Relaxed structures from a DFT study of Ge on Si's site at the C core of the Lomer edge dislocation in SiC (F-43m)

They can include metastable forms and reference structures, such as a clean host or a free molecule. Learned potentials proposed many of the starting structures, and made any amorphous part.

The defect in the dipole's cell (C280GeSi279, charge +2), relaxed in r2SCAN:
560
Lattice="15.3561 -15.482 -1.5404 15.3562 15.482 1.5401 0 0 12.3218" pbc="T T T"
Si 15.329 -13.82 0.002
C 16.977 -12.725 0.001
C 13.935 -12.65 0.001
Si 15.754 -9.396 0
Si 18.832 -9.442 0
Si 12.745 -9.318 0.001
Si 9.731 -9.209 0
C 20.433 -8.353 0
C 14.281 -8.263 -0.001
C 17.317 -8.304 0
C 8.188 -8.196 0
C 11.273 -8.209 0
Si 6.647 -5.162 0
Si 9.726 -5.162 0
Si 12.736 -5.074 -0.001
Si 15.732 -4.989 -0.001
Si 18.821 -4.949 -0.001
Si 21.966 -4.881 0
Si 25.121 -4.882 0.001
C 8.187 -4.177 0
C 5.175 -4.059 0.001
C 11.199 -4.058 -0.001
C 14.164 -3.904 -0.001
C 17.214 -3.858 -0.001
C 20.338 -3.79 -0.001
C 26.749 -3.791 0.001
C 23.543 -3.693 0
Si 7.035 -1.042 0
Si 9.337 -1.041 0
Si 4.181 -0.676 0.001
Si 12.189 -0.674 -0.001
Si 1.13 -0.582 0.002
Si 15.241 -0.581 -0.002
Si 18.347 -0.517 -0.002
Si 28.734 -0.516 0.002
Si 21.536 -0.371 -0.003
Si 25.536 -0.384 -0.007
C 15.07 -14.904 1.541
Si 14.084 -11.563 1.543
Si 17.131 -11.631 1.541
C 18.763 -10.561 1.541
C 15.67 -10.489 1.541
C 12.688 -10.367 1.546
Si 8.187 -7.183 1.54
Si 11.275 -7.188 1.54
Si 14.292 -7.196 1.54
Si 17.328 -7.193 1.54
Si 20.437 -7.204 1.54
Si 23.544 -7.208 1.54
C 6.639 -6.176 1.541
C 9.736 -6.177 1.54
C 12.78 -6.118 1.539
C 15.789 -6.08 1.539
C 18.868 -6.074 1.54
C 21.988 -6.035 1.54
Si 8.186 -3.175 1.54
Si 5.248 -3.018 1.541
Si 11.124 -3.018 1.539
Si 14.037 -2.821 1.539
Si 17.093 -2.759 1.539
Si 20.253 -2.669 1.539
Si 26.834 -2.67 1.542
Si 23.541 -2.541 1.541
C 6.769 -2.049 1.541
C 9.604 -2.048 1.54
C 3.93 -1.756 1.542
C 12.443 -1.754 1.539
C 15.461 -1.666 1.539
C 18.555 -1.61 1.539
C 28.529 -1.61 1.542
C 21.766 -1.479 1.54
C 25.314 -1.482 1.542
Si 6.242 1.439 1.541
Si 10.131 1.44 1.54
Si 3.058 1.6 1.542
Si 13.318 1.601 1.539
Si 16.409 1.662 1.539
Si 19.43 1.754 1.539
Si 27.677 1.762 1.542
Si 22.25 2.08 1.538
Ge 24.875 2.054 1.542
C 8.189 2.41 1.54
C 4.785 2.655 1.541
C 11.592 2.654 1.54
C 14.76 2.755 1.54
C 17.813 2.828 1.54
C 20.698 3.042 1.539
C 26.456 3.089 1.541
C 23.514 3.339 1.54
Si 6.624 5.947 1.541
Si 9.752 5.947 1.541
Si 12.901 6.04 1.541
Si 15.98 6.084 1.541
Si 18.99 6.161 1.539
Si 22 6.274 1.54
C 8.188 7.111 1.541
C 11.299 7.129 1.541
C 14.416 7.176 1.541
C 17.453 7.215 1.541
C 20.459 7.274 1.54
Si 18.993 10.409 1.541
Si 12.911 10.532 1.542
Si 15.998 10.492 1.542
C 14.516 11.623 1.542
C 17.566 11.577 1.542
Si 15.318 -13.82 3.082
C 13.916 -12.653 3.081
C 16.97 -12.726 3.081
Si 15.753 -9.396 3.081
Si 18.831 -9.442 3.081
Si 12.745 -9.316 3.085
Si 9.73 -9.207 3.082
C 20.433 -8.353 3.081
C 14.281 -8.262 3.082
C 17.316 -8.304 3.081
C 8.187 -8.194 3.081
C 11.273 -8.207 3.081
Si 6.647 -5.161 3.081
Si 9.726 -5.162 3.08
Si 12.736 -5.073 3.08
Si 15.732 -4.989 3.08
Si 18.821 -4.949 3.08
Si 21.966 -4.881 3.081
Si 25.121 -4.882 3.081
C 8.187 -4.177 3.08
C 5.175 -4.059 3.082
C 11.199 -4.058 3.079
C 14.164 -3.903 3.079
C 17.214 -3.858 3.079
C 20.338 -3.79 3.08
C 26.749 -3.792 3.082
C 23.543 -3.693 3.081
Si 7.034 -1.042 3.081
Si 9.337 -1.041 3.08
Si 4.181 -0.676 3.082
Si 12.189 -0.674 3.079
Si 1.13 -0.582 3.083
Si 15.241 -0.581 3.079
Si 18.347 -0.517 3.079
Si 28.734 -0.516 3.082
Si 21.536 -0.371 3.082
Si 25.536 -0.384 3.091
C 5.902 0.38 3.081
C 10.471 0.38 3.08
C 2.802 0.517 3.082
C 13.571 0.518 3.08
C 16.66 0.578 3.08
C 19.755 0.672 3.08
C 27.326 0.675 3.081
C 24.329 1.021 3.135
C 22.719 1.06 3.087
Si 8.188 3.581 3.081
Si 4.912 3.763 3.081
Si 11.464 3.763 3.08
Si 14.602 3.85 3.08
Si 17.652 3.916 3.08
Si 20.607 4.096 3.079
Si 26.494 4.111 3.09
Si 23.541 4.289 3.083
C 6.598 4.783 3.081
C 9.778 4.783 3.081
C 12.969 4.92 3.081
C 16.065 4.99 3.081
C 19.054 5.105 3.081
C 22.01 5.271 3.082
C 25.077 5.268 3.082
Si 11.295 8.278 3.081
Si 14.404 8.288 3.081
Si 17.44 8.284 3.081
Si 20.455 8.295 3.08
C 9.743 9.446 3.081
C 12.864 9.406 3.082
C 15.942 9.399 3.082
C 18.95 9.363 3.082
Si 14.636 12.723 3.082
Si 17.691 12.66 3.082
C 16.268 13.814 3.082
C 15.068 -14.905 4.622
Si 14.077 -11.566 4.622
Si 17.127 -11.632 4.622
C 18.761 -10.561 4.621
C 15.665 -10.491 4.621
C 12.677 -10.376 4.621
Si 8.186 -7.182 4.621
Si 11.274 -7.187 4.621
Si 14.291 -7.196 4.621
Si 17.328 -7.193 4.621
Si 20.436 -7.204 4.621
Si 23.544 -7.208 4.621
C 6.639 -6.176 4.621
C 9.735 -6.176 4.621
C 12.78 -6.118 4.62
C 15.789 -6.08 4.62
C 18.867 -6.074 4.62
C 21.988 -6.035 4.621
Si 8.186 -3.174 4.621
Si 5.248 -3.018 4.622
Si 11.124 -3.017 4.62
Si 14.037 -2.821 4.62
Si 17.094 -2.759 4.62
Si 20.254 -2.669 4.621
Si 26.836 -2.674 4.625
Si 23.544 -2.543 4.622
C 6.769 -2.049 4.621
C 9.604 -2.048 4.62
C 3.93 -1.756 4.622
C 12.443 -1.754 4.62
C 15.462 -1.666 4.619
C 18.556 -1.61 4.62
C 28.529 -1.611 4.622
C 21.769 -1.481 4.621
C 25.32 -1.49 4.628
Si 6.241 1.439 4.621
Si 10.131 1.44 4.62
Si 3.054 1.6 4.622
Si 13.318 1.601 4.62
Si 16.41 1.662 4.62
Si 19.433 1.755 4.62
Si 27.651 1.756 4.622
Si 22.25 2.081 4.622
Si 24.83 2.078 4.637
C 8.188 2.41 4.621
C 4.782 2.655 4.621
C 11.592 2.654 4.62
C 14.761 2.755 4.62
C 17.815 2.828 4.62
C 20.701 3.045 4.621
C 26.382 3.043 4.62
C 23.542 3.319 4.621
Si 6.624 5.947 4.621
Si 9.752 5.947 4.621
Si 12.9 6.04 4.621
Si 15.98 6.084 4.621
Si 18.99 6.161 4.62
Si 21.999 6.276 4.621
C 8.188 7.111 4.621
C 11.299 7.128 4.621
C 14.416 7.176 4.622
C 17.453 7.215 4.622
C 20.458 7.275 4.622
Si 18.993 10.409 4.622
Si 12.911 10.532 4.622
Si 15.998 10.492 4.622
C 14.516 11.623 4.622
C 17.566 11.577 4.622
Si 15.318 -13.82 6.163
C 13.915 -12.654 6.162
C 16.969 -12.726 6.162
Si 15.751 -9.398 6.161
Si 18.83 -9.442 6.161
Si 12.74 -9.321 6.162
Si 9.729 -9.208 6.161
C 20.432 -8.353 6.161
C 14.278 -8.266 6.16
C 17.314 -8.305 6.161
C 8.187 -8.195 6.161
C 11.271 -8.208 6.161
Si 6.647 -5.161 6.161
Si 9.726 -5.161 6.161
Si 12.736 -5.073 6.16
Si 15.733 -4.988 6.16
Si 18.821 -4.949 6.16
Si 21.967 -4.882 6.161
Si 25.122 -4.883 6.162
C 8.187 -4.177 6.161
C 5.175 -4.059 6.162
C 11.199 -4.057 6.16
C 14.164 -3.903 6.16
C 17.214 -3.857 6.16
C 20.339 -3.79 6.161
C 26.75 -3.794 6.164
C 23.543 -3.695 6.162
Si 7.034 -1.042 6.162
Si 9.337 -1.041 6.16
Si 4.181 -0.675 6.162
Si 12.19 -0.674 6.16
Si 1.129 -0.582 6.163
Si 15.242 -0.581 6.16
Si 18.351 -0.517 6.16
Si 28.736 -0.517 6.163
Si 21.547 -0.369 6.161
Si 25.542 -0.371 6.165
C 5.902 0.38 6.162
C 10.471 0.38 6.16
C 2.801 0.517 6.162
C 13.572 0.518 6.16
C 16.662 0.578 6.16
C 19.76 0.673 6.16
C 27.327 0.672 6.162
C 22.729 1.063 6.161
C 24.358 1.062 6.17
Si 8.187 3.581 6.161
Si 4.91 3.763 6.162
Si 11.464 3.763 6.161
Si 14.603 3.85 6.161
Si 17.653 3.916 6.16
Si 20.607 4.097 6.16
Si 26.48 4.097 6.162
Si 23.543 4.286 6.161
C 6.597 4.783 6.161
C 9.778 4.783 6.161
C 12.97 4.92 6.161
C 16.066 4.99 6.161
C 19.054 5.105 6.161
C 22.012 5.269 6.161
C 25.074 5.268 6.161
Si 11.295 8.278 6.162
Si 14.404 8.288 6.162
Si 17.44 8.285 6.162
Si 20.455 8.296 6.161
C 9.743 9.446 6.162
C 12.864 9.406 6.162
C 15.942 9.399 6.162
C 18.95 9.364 6.162
Si 14.636 12.723 6.163
Si 17.691 12.661 6.162
C 16.268 13.814 6.163
C 15.068 -14.905 7.703
Si 14.077 -11.566 7.702
Si 17.127 -11.632 7.702
C 18.761 -10.561 7.701
C 15.665 -10.491 7.701
C 12.677 -10.376 7.701
Si 8.186 -7.182 7.701
Si 11.274 -7.187 7.701
Si 14.291 -7.196 7.699
Si 17.328 -7.193 7.7
Si 20.436 -7.204 7.701
Si 23.544 -7.208 7.701
C 6.639 -6.176 7.702
C 9.735 -6.176 7.701
C 12.78 -6.118 7.7
C 15.789 -6.08 7.699
C 18.867 -6.074 7.7
C 21.988 -6.036 7.701
Si 8.186 -3.174 7.701
Si 5.248 -3.018 7.702
Si 11.124 -3.017 7.7
Si 14.037 -2.82 7.7
Si 17.094 -2.759 7.7
Si 20.255 -2.669 7.7
Si 26.835 -2.671 7.703
Si 23.545 -2.542 7.701
C 6.769 -2.049 7.702
C 9.604 -2.048 7.701
C 3.93 -1.756 7.703
C 12.443 -1.754 7.7
C 15.462 -1.666 7.7
C 18.557 -1.609 7.7
C 28.529 -1.611 7.703
C 21.77 -1.48 7.701
C 25.318 -1.483 7.703
Si 6.24 1.439 7.702
Si 10.131 1.44 7.701
Si 3.053 1.6 7.702
Si 13.319 1.601 7.7
Si 16.411 1.662 7.7
Si 19.436 1.755 7.7
Si 27.652 1.755 7.703
Si 22.255 2.081 7.699
Si 24.833 2.081 7.703
C 8.188 2.41 7.701
C 4.782 2.655 7.702
C 11.592 2.654 7.701
C 14.761 2.755 7.701
C 17.816 2.827 7.701
C 20.703 3.045 7.7
C 26.384 3.045 7.702
C 23.544 3.321 7.701
Si 6.623 5.946 7.701
Si 9.752 5.946 7.701
Si 12.901 6.039 7.702
Si 15.98 6.084 7.701
Si 18.99 6.162 7.7
Si 22 6.275 7.701
C 8.188 7.111 7.701
C 11.299 7.128 7.702
C 14.417 7.176 7.702
C 17.453 7.215 7.702
C 20.459 7.274 7.701
Si 18.993 10.409 7.702
Si 12.912 10.53 7.703
Si 15.998 10.492 7.703
C 14.517 11.623 7.703
C 17.566 11.577 7.703
Si 15.318 -13.82 9.243
C 13.916 -12.653 9.243
C 16.97 -12.726 9.242
Si 15.753 -9.397 9.241
Si 18.831 -9.442 9.241
Si 12.745 -9.316 9.239
Si 9.73 -9.207 9.241
C 20.433 -8.353 9.241
C 14.281 -8.262 9.238
C 17.316 -8.304 9.241
C 8.187 -8.194 9.241
C 11.273 -8.207 9.24
Si 6.647 -5.161 9.242
Si 9.726 -5.162 9.241
Si 12.736 -5.073 9.24
Si 15.733 -4.989 9.24
Si 18.821 -4.949 9.24
Si 21.967 -4.882 9.241
Si 25.122 -4.883 9.242
C 8.187 -4.177 9.242
C 5.175 -4.059 9.243
C 11.199 -4.058 9.24
C 14.164 -3.903 9.24
C 17.214 -3.858 9.24
C 20.339 -3.79 9.24
C 26.75 -3.794 9.241
C 23.543 -3.695 9.241
Si 7.034 -1.042 9.242
Si 9.337 -1.041 9.241
Si 4.181 -0.675 9.243
Si 12.19 -0.674 9.241
Si 1.129 -0.582 9.243
Si 15.242 -0.581 9.24
Si 18.351 -0.517 9.24
Si 28.736 -0.517 9.243
Si 21.547 -0.369 9.24
Si 25.542 -0.371 9.241
C 5.902 0.38 9.242
C 10.471 0.38 9.241
C 2.801 0.517 9.243
C 13.572 0.518 9.241
C 16.662 0.578 9.24
C 19.76 0.673 9.24
C 27.327 0.672 9.243
C 22.729 1.064 9.238
C 24.358 1.062 9.234
Si 8.187 3.581 9.242
Si 4.91 3.763 9.242
Si 11.464 3.763 9.241
Si 14.603 3.85 9.241
Si 17.653 3.916 9.24
Si 20.607 4.097 9.239
Si 26.48 4.097 9.243
Si 23.543 4.286 9.241
C 6.597 4.783 9.242
C 9.778 4.783 9.242
C 12.97 4.92 9.242
C 16.066 4.99 9.242
C 19.054 5.105 9.241
C 22.012 5.269 9.241
C 25.074 5.268 9.241
Si 11.296 8.277 9.242
Si 14.405 8.287 9.242
Si 17.44 8.285 9.242
Si 20.454 8.296 9.241
C 9.743 9.445 9.242
C 12.865 9.405 9.243
C 15.942 9.399 9.243
C 18.95 9.364 9.242
Si 14.636 12.722 9.243
Si 17.691 12.661 9.243
C 16.268 13.815 9.243
C 15.07 -14.905 10.783
Si 14.084 -11.563 10.782
Si 17.131 -11.631 10.782
C 18.763 -10.561 10.782
C 15.67 -10.489 10.781
C 12.688 -10.367 10.776
Si 8.187 -7.183 10.782
Si 11.275 -7.188 10.781
Si 14.292 -7.196 10.78
Si 17.328 -7.193 10.781
Si 20.437 -7.204 10.781
Si 23.544 -7.208 10.782
C 6.639 -6.177 10.782
C 9.736 -6.177 10.781
C 12.781 -6.118 10.78
C 15.789 -6.081 10.78
C 18.868 -6.074 10.781
C 21.988 -6.035 10.781
Si 8.186 -3.175 10.782
Si 5.248 -3.018 10.783
Si 11.124 -3.018 10.781
Si 14.037 -2.821 10.78
Si 17.093 -2.759 10.78
Si 20.254 -2.669 10.78
Si 26.836 -2.673 10.78
Si 23.544 -2.543 10.781
C 6.769 -2.049 10.782
C 9.604 -2.048 10.781
C 3.93 -1.756 10.783
C 12.443 -1.754 10.781
C 15.462 -1.666 10.78
C 18.556 -1.61 10.78
C 28.529 -1.611 10.783
C 21.768 -1.481 10.78
C 25.32 -1.49 10.777
Si 6.241 1.439 10.782
Si 10.131 1.44 10.781
Si 3.054 1.6 10.783
Si 13.318 1.601 10.781
Si 16.41 1.662 10.78
Si 19.433 1.755 10.78
Si 27.652 1.756 10.784
Si 22.25 2.081 10.777
Si 24.83 2.078 10.769
C 8.188 2.41 10.782
C 4.782 2.655 10.782
C 11.592 2.654 10.781
C 14.761 2.755 10.781
C 17.815 2.828 10.781
C 20.701 3.045 10.78
C 26.382 3.043 10.783
C 23.542 3.319 10.781
Si 6.623 5.946 10.782
Si 9.752 5.947 10.782
Si 12.901 6.04 10.782
Si 15.98 6.084 10.782
Si 18.99 6.161 10.781
Si 21.999 6.276 10.78
C 8.188 7.111 10.782
C 11.299 7.128 10.782
C 14.416 7.176 10.783
C 17.453 7.215 10.783
C 20.458 7.275 10.781
Si 18.993 10.409 10.783
Si 12.912 10.53 10.782
Si 15.998 10.492 10.783
C 14.517 11.622 10.783
C 17.566 11.577 10.783
C 5.902 0.38 12.323
C 10.471 0.38 12.321
C 2.802 0.517 12.323
C 13.571 0.518 12.321
C 16.66 0.578 12.321
C 19.755 0.672 12.321
C 27.326 0.675 12.324
C 24.329 1.021 12.268
C 22.718 1.059 12.311
Si 8.188 3.581 12.322
Si 4.912 3.763 12.322
Si 11.464 3.763 12.322
Si 14.602 3.85 12.321
Si 17.652 3.916 12.321
Si 20.607 4.096 12.32
Si 26.494 4.111 12.314
Si 23.541 4.289 12.318
C 6.598 4.783 12.322
C 9.778 4.783 12.322
C 12.969 4.92 12.322
C 16.065 4.99 12.322
C 19.054 5.105 12.322
C 22.01 5.272 12.319
C 25.076 5.268 12.321
Si 11.295 8.278 12.323
Si 14.404 8.288 12.323
Si 17.441 8.284 12.323
Si 20.455 8.295 12.322
C 9.743 9.446 12.323
C 12.864 9.406 12.323
C 15.942 9.399 12.323
C 18.95 9.363 12.323
Si 14.636 12.723 12.324
Si 17.691 12.66 12.323
C 16.268 13.814 12.323
